Calculated properties

| Crystal | Symmetry | System | Theory | Remark | Result |
|---|---|---|---|---|---|
| gaseous WOF4 | - | name: tetrafluorooxotungsten | binary-encounter-Bethe (BEB) theory on G0W0 levels//ωB97X-D3(BJ) | not checked against measurements | electron-impact total ionization cross section (TICS) at 200 eV 9.01 Å²; electron-impact total ionization cross section (TICS) at 500 eV 5.98 Å²; electron-impact total ionization cross section (TICS) at 1000 eV 3.81 Å² |
| a single Mo adatom on Pt(111) under 3% of biaxial tension | - | - | r²SCAN+rVV10 | not checked against measurements; the slab's magnetism may be an artefact | activation energy for adatom hopping along the easiest direction 0.662 eV |
| amorphous In-Ga-Zn-O (In:Ga:Zn = 1:3:6) | - | O atom (bonded to 2 In and 2 Zn; 2.92 Å from the defect) at an O vacancy holding two H (charge +2; as one H on metal and a hydroxyl; the missing O was bonded to 3 In and 1 Zn; nearest metals In at 2.2 Å, In at 2.4 Å, Zn at 2.5 Å, In at 3.1 Å and In at 3.2 Å) | LAK on r²SCAN geometries | such values missed their lab check; a learned potential made the glass | electric quadrupole coupling constant C_Q of the O-17 nucleus -2.55 MHz |
| adsorbate-free (111) surface of CoSi2 with Si/Co/Si as its top three atomic layers | - | surface Co atom (bonded to 7 Si, and to Br of the adsorbate; 0.5 Å below the adsorbate-free surface's top heavy atom; one of 2 alike) beside reacted SiBr4 (split into Br2Si (on Co and Si) and 2 × Br (on Co and Si)), coverage 0.91 per nm² | PBEsol ΔSCF on r²SCAN+rVV10 geometries | its lab check passed, but had no case like this; its calibration, in a metal, may not carry over; other products may be lower | E_B(Co 2p3/2) (E_F = 0, calibrated to one experimental line) 778.35 eV |
| β-Si3N4(0001) covered with NH2 (6.0 nm⁻²) and NH (6.0 nm⁻²) | - | band of the antisymmetric N-H stretch of weakly hydrogen-bonded NH2 bonded to Si (5 modes per cell) at the reacting site before the step Ru(dmbd)(CO)3 → Ru(dmbd)(CO)2* + CO (dmbd = 2,3-dimethylbutadiene), 1.5 nm² cell | DFT-PBEsol | not checked against measurements | infrared intensity per cell for polarization perpendicular to the surface 38 km/mol |
| Al7BN8 | Cm | interstitial Si, an ordered alloy | DFT-r2SCAN | the spin is unsure; a lower state may be missing | number of singly occupied orbitals in the +2 charge state 0.0; number of singly occupied orbitals in the +1 charge state 1; number of singly occupied orbitals in the -1 charge state 1; number of singly occupied orbitals in the -2 charge state 0.0; Si site-projected magnetic moment inside the PAW augmentation sphere, defect charge +1 -0.01 μB; Si site-projected magnetic moment inside the PAW augmentation sphere, defect charge -1 -0.01 μB |
| H3O⁺-promoted hydrolysis of the Si–N bond of the Si3N4 model cluster Si(NHSiH3)2(NH2)-NHSiH3 in water | - | 3 further explicit waters, etchant at 1 mol/L, associative path | LC-ωPBE-D3(BJ)/SMD//B3LYP-D4 | this method missed its lab check | G(INT3, adduct) − G(separated reactants) at 25 °C -20.0 kJ mol⁻¹; relative Gibbs energy of intermediate 4 (adduct, 25 °C, separated reactants taken as zero) -26.4 kJ mol⁻¹ |
| ligand exchange reaction [Hf(C2H3O2)(OH)(H2O)4]²⁺ + C2H4O2 → [Hf(C2H3O2)2(H2O)4]²⁺ + H2O in water | - | ligand, in any protonation state: acetate | PBE0-D3(BJ)/SMD//B3LYP-D4 with 12 explicit outer waters | not checked against measurements, and ωB97M-V/SMD's mean absolute error on binding constants is 2.5 log units | base-10 logarithm of the equilibrium constant at 25 °C 3.8 |
| ferroelectric orthorhombic hafnium dioxide | - | W dopant on a Hf site (WHf), net spin 1 μB at charge +1 and 2 μB at charge 0 | DD-r²SCAN | - | (+/0) thermodynamic transition level above the valence band edge 3.69 eV; (+/0) thermodynamic transition level below the conduction band edge 3.18 eV |
| reaction Ir(EtCp)(cod)* → Ir(cod)* + (EtCp)* on Ir(111) precovered with 5.6 CO per nm² | - | 1.61 nm² cell, cod: 1,5-cyclooctadiene | RPBE//rev-vdW-DF2 | the barrier may be too high, as the path starts above the reactants' lowest state; any barrier to entering the layer is left out; DFT didn't follow the whole path | E_a,app (from the gas-phase reactant) 2.61 eV |
| tantalum metal (Ta) | P42/mnm, #136 | diffusion of interstitial He | DFT-r2SCAN | not checked against measurements | activation energy for migration along [001] neglecting zero-point energy 0.50 eV; migration energy E_m along [001] including zero-point energy 0.47 eV |
| Ge–H bond-breaking reaction of Ge(SiH3)3–H, a cluster model for SiGe, with NH2O⁻(aq) | - | 3 further explicit waters, etchant at 1 mol/L, associative path | ωB97M-V/SMD//B3LYP-D4 | this method missed its lab check; the change with temperature is unreliable; ωB97M-V's barriers for Ge and SiGe are far above those from measured etch rates | effective activation Gibbs energy at 80 °C (maximum rise above the lowest preceding minimum, reactants included) 136.0 kJ mol⁻¹; log10(k_Eyring/s⁻¹) per bond at 80 °C with 1 mol/L etchant -7.2 |
| gaseous Bi(SH)3 | - | name: tris(sulfanyl)bismuth | G0W0@ωB97X-D3(BJ)//ωB97X-D3(BJ) | not checked against measurements | E_B of occupied level 8 (numbered from the HOMO, degenerate levels grouped) 14.1 eV; E_B of occupied level 9 (numbered from the HOMO, degenerate levels grouped) 18.3 eV; E_B of occupied level 10 (numbered from the HOMO, degenerate levels grouped) 22.1 eV; E_B of occupied level 11 (numbered from the HOMO, degenerate levels grouped) 23.3 eV |
| short-circuited V(111)/Hf0.5Zr0.5O2(001)/V(111) capacitor with a polar Pca2_1 film | - | 8 cation planes thick, ordered alloy, bcc V strained to fit the film, abrupt single-domain model, polarization counted from cubic fluorite | LDA on r²SCAN+rVV10 geometries | the same calculation in r2SCAN+rVV10 missed its lab check; an electrode reconstructed; includes any change in the interface's bonding | n-type SBH difference between polarization states (away from minus toward the electrode) -0.20 eV |
| the gas-phase ligand exchange TaH2(CH3O)3 + SiH4 → TaH3(CH3O)2 + SiH3OCH3 | - | - | ωB97M-V//ωB97X-D3(BJ) | not checked against measurements | Δ_rH(298 K) 55.2 kJ mol⁻¹; free enthalpy of reaction Δ_rG at 100 °C and 1 bar 43.0 kJ mol⁻¹; free enthalpy of reaction Δ_rG at 200 °C and 1 bar 39.8 kJ mol⁻¹; free enthalpy of reaction Δ_rG at 300 °C and 1 bar 36.6 kJ mol⁻¹; free enthalpy of reaction Δ_rG at 400 °C and 1 bar 33.4 kJ mol⁻¹ |
| clean diamond C(100)(2×1), symmetric-dimer reconstruction | - | Si atom (in Cl3Si; bonded to 3 Cl, and to C of the surface) of reacted SiCl4 (split into Cl3Si (on C) and Cl (on C)), coverage 0.99 per nm² | r²SCAN+rVV10 | other products may be lower | min. Si-Cl bond distance 2.03 angstrom; maximum bond distance r_max(Si–Cl) 2.04 angstrom; adsorbate–surface Si–C bond length 1.95 angstrom; height relative to the topmost heavy atom of the surface before adsorption 2.0 angstrom |
| free-standing (011) slab of polar orthorhombic (Pca21) ZrO2 with 8 cation layers | - | polar axis c, with 2 × (O replaced by 2 F) on each face per 38 Å² cell | one-shot HSE06 on r²SCAN+rVV10 orbitals and geometries | not checked against measurements; includes the effect of the field from its faces' net charge; the bare film is only metastable; it may have no barrier to the lower form; only metastable | ΔE per O → 2 F exchange vs. the bare slab (HF in, H2O out, negative if favorable) -2.289 eV |
| amorphous In-Ga-Zn-O (In:Ga:Zn = 3:2:1) | - | Ga atom (bonded to 4 O; to 5 O without the defect; 2.31 Å from the defect) at an O vacancy holding one H (charge -1; as H on metal; the missing O was bonded to 2 In and 2 Ga; nearest metals Ga at 1.6 Å, Ga at 1.7 Å, In at 2.5 Å, In at 2.9 Å and In at 3.5 Å) | DFT-r2SCAN | not checked against measurements; a learned potential made the glass; metals trap two of the electrons, and in HSE06 such forms are almost never as stable as charge +1; includes a lasting rearrangement of the glass; without the cell's charged background, about 0.2 eV higher per unit of positive charge; with the core hole its sign may differ | Ga 1s binding energy shift in the initial-state approximation, relative to the Ga mean in the pristine film 0.34 eV; initial-state Ga 1s core-level binding energy shift relative to the same atom in the defect-free structure 0.43 eV |
| the aqueous cleavage of the Si-Si bond of SiF2-Si on an edge of a ten-atom cage cut from silicon and capped with H, as on a (100) face (a cluster model of silicon) by OH⁻ with N(CH3)4⁺ | - | 3 further explicit waters, etchant at 1 mol/L, its parts already together, an alternative to the lowest path found, associative path | ωB97M-V/C-PCM//B3LYP-D4 | this method missed its lab check; rough, as a constrained structure stands in for a saddle | effective activation Gibbs energy at 25 °C (maximum rise above the lowest preceding minimum, reactants included) 40.4 kJ mol⁻¹ |
| reaction Si2Cl6* → 2 SiCl3* on Si/Ti-terminated C54-TiSi2(131) (axes a < b < c) | - | - | harmonic transition-state theory on r²SCAN+rVV10//rev-vdW-DF2 | the same calculation in rev-vdW-DF2 missed its lab check on barriers; the path may rise further; only an estimate, as no saddle converged | 200 °C forward rate constant, log10(k/s⁻¹) 7.4; 300 °C forward rate constant, log10(k/s⁻¹) 8.3; 400 °C forward rate constant, log10(k/s⁻¹) 9.0; common logarithm of the rate constant of the back reaction in s⁻¹ per site, at 300 °C and unit coverages -16.8; common logarithm of the reaction probability per molecule striking the surface from the gas at 300 °C 0.0 |
| wurtzite-type GaN with gadolinium substituted on 33.3% of the cation sites | - | (0001) film at -1% biaxial strain, one quasi-random Ga32Gd16N48 cell, uniform polarization reversal through the layered hexagonal structure | DFT-r2SCAN | not checked against measurements | polarization reversal barrier 372.1 meV per formula unit; energy of the polarization-reversed state with respect to the starting state, for a fixed dopant arrangement 2.2 meV per formula unit |
| Co | P63/mmc | cleavage through a sheet of V on Co sites in the (0001) plane, 4.78 V per nm² or 1 per 4 primitive cells of the plane, neutral cell, cut between atomic planes 1.98 Å apart | r²SCAN on rescaled PBEsol geometries | not checked against measurements | peak traction change Δσ_max/σ_max,0 relative to the pure crystal (estimated at the PBEsol peak opening) -3.9 % |
| surface obtained by adding 5.1 N atoms per nm² to bare Mo(100) | - | recoil ejection of Mo from the surface, kick along the outward normal to the Mo atom, which has 9 Mo-Mo and 2 Mo-N bonds to the surface and lies 0.44 Å below the highest atom, 0.79 nm² cell at 0 K, one trajectory after a recoil of 7.589 eV | r²SCAN molecular dynamics | - | kinetic energy of Mo along the surface normal at t = 14.81 fs 6.25 eV; kinetic energy of Mo along the surface normal at t = 28.15 fs 4.87 eV; kinetic energy of Mo along the surface normal at t = 47.8 fs 3.16 eV; kinetic energy of Mo along the surface normal at t = 70.25 fs 1.83 eV; kinetic energy of Mo along the surface normal at t = 98.32 fs 1.07 eV; kinetic energy of Mo along the surface normal at t = 137.62 fs 0.61 eV |
| gaseous SnF2Br | - | name: bromodifluorotin | G0W0@ωB97X-D3(BJ)//ωB97X-D3(BJ) | not checked against measurements | E_B of occupied level 1 (numbered from the HOMO, degenerate levels grouped) 10.4 eV; E_B of occupied level 2 (numbered from the HOMO, degenerate levels grouped) 11.7 eV; E_B of occupied level 3 (numbered from the HOMO, degenerate levels grouped) 11.9 eV; E_B of occupied level 4 (numbered from the HOMO, degenerate levels grouped) 13.3 eV; E_B of occupied level 5 (numbered from the HOMO, degenerate levels grouped) 13.9 eV; E_B of occupied level 6 (numbered from the HOMO, degenerate levels grouped) 14.5 eV |
| wurtzite Al0.67Sc0.33N(0001) film sandwiched between two Pt(111) electrodes under short-circuit boundary conditions | - | 8 cation planes thick, ordered alloy with zigzag chains of the rarer cation, fcc Pt strained to fit the film, abrupt single-domain model, with Mo in place of the metal of the electrode's first plane at its top interface, polarized toward the top interface | RPBE on r²SCAN+rVV10 geometries | not checked against measurements; an electrode reconstructed | shift in the top-interface electron SBH from the unmodified interface's -0.66 eV |
| amorphous In-Ga-Zn-O (In:Ga:Zn = 3:1:1) | - | O atom (bonded to 3 In and 1 Ga at 1.87 to 2.35 Å), defect-free, quenched sample 7 | HSE06 on r²SCAN geometries | such values missed their lab check; a learned potential made the glass | electric quadrupole coupling constant C_Q of the O-17 nucleus 3.40 MHz |
| α-germanium | - | Bi-vacancy complex (VGe–BiGe), at the measured lattice, charge 0, spin 1/2, about Cs symmetry, nucleus: Bi with 3 Ge at 2.76 to 2.77 Å, part of the defect, 3.28 Å from the atom with the most spin | r²SCAN on HSE06 geometries | probably depends on the cell's size; sensitive to the k-mesh; rough, as it's sensitive to the k-mesh; the isotropic part lacks core polarization | A_iso(²⁰⁹Bi) 176 MHz; anisotropic ²⁰⁹Bi hyperfine constant b (A∥ = a + 2b) 14.1 MHz |
| polar o-HfO2 co-doped on the cation sublattice with Sr (3.12%) and W (3.12%) | - | stress-free, one quasi-random Hf30SrWO64 cell | HSE06 on r²SCAN+rVV10 geometries | not checked against measurements | calculated band gap E_g (counting any defect levels) 3.81 eV |
| an N vacancy near the interface of SiO2 on Si3N4 | - | 1.1 Å into the amorphous SiO2 from interface 1, at a site bonded to 3 Si | DFT-HSE06 | one site in one model; the defect moves or rebonds away from this site; its rebonding leaves an atom further out short of a bond; not converged with the cell's size; this method missed its lab check | vertical defect level above the valence band edge of amorphous Si3N4, charge state 0 to +1 0.46 eV; reorganization energy in the final charge state, q = 0 → +1 1.53 eV; total mass-weighted displacement, +1/0 3.1 amu^½ Å |
| alpha-quartz silicon dioxide | - | Sn–S defect pair (SnSi–SO), charge -1, spin 1/2, about C1 symmetry, nucleus: O with 1 Si at 1.58 Å and 1 Sn at 1.98 Å, 1.98 Å from the atom with the most spin | DFT-HSE06 | - | p-projected spin magnetization within the atom's PAW sphere 0.025 electrons |
| slab of Al0.25Ga0.75N with Si3N4-covered polar faces | - | N atom (bonded to 1 H at 1.01 Å, 1 Al at 1.91 Å and 2 Ga at 1.96 to 1.97 Å; bonded to the added H; 6.1 Å into the Al0.25Ga0.75N from the interface at the N face (000-1) of Al0.25Ga0.75N) at interstitial H (charge +1; 5.1 Å into the Al0.25Ga0.75N from the interface at the N face (000-1) of Al0.25Ga0.75N) in a stack | r²SCAN ΔSCF on HSE06 geometries | atoms' shifts narrowly missed their lab check; one small model of the interface | ΔE_B(N 1s) with respect to the mean E_B inside the Al0.25Ga0.75N without the defect 1.25 eV |
| subsurface interstitial N under the Al/Rh-terminated RhAl(110) surface | - | 1.3 N atoms/nm², most stable site up to 2.15 Å deep | r²SCAN+rVV10 on rescaled rev-vdW-DF2 geometries | the same calculation in rev-vdW-DF2 missed its lab check on pure metals | nitrogen absorption energy (gas reference: NH3 minus 3/2 H2, negative for exothermic uptake) 2.84 eV; relative energy vs. surface N 1.71 eV |